Task: estimate the r2SCAN+rVV10 result for bulk rutile (P42/mnm) GeO2 (remark: not checked against measurements).
Answer: volume per cation 27.88 Å³